DFT results

Formula	Space group	Case	Method	Result
PdHg	P213, No. 198	(001) slab, 5.2 Å film	v2-sregTM	calculated band gap 0.00 eV
NaBaTa2O6	C2/m, No. 12	sulfur on the oxygen site (SO) (site 2 of 2), 1 in 18	HSE12s	density of states within about 0.4 eV of the Fermi level 0.157 states/eV per atom
BiSb3Te6	P21/m, No. 11	-	PBEsol	volume 33.2 Å³/atom
NiAg2Cu2Al5	Cm, No. 8	-	HSE06	energy of formation -0.22 eV/atom